Calculations on the band of the O-H stretch of weakly hydrogen-bonded OH bonded to Si (one mode per cell) at the reacting site before the step O-H* + SiH2I2 → O-SiH2I* + HI on (101)-oriented alpha-cristobalite SiO2 with 4.9 Q3 Si-OH surface sites per nm² (1.6 nm² per periodic cell) with r2SCAN+rVV10 (remark: such values missed their lab check in r2SCAN+rVV10) yield a harmonic vibrational frequency of 3697 1/cm and a harmonic wavenumber after deuteration (H → D) of 2693 1/cm.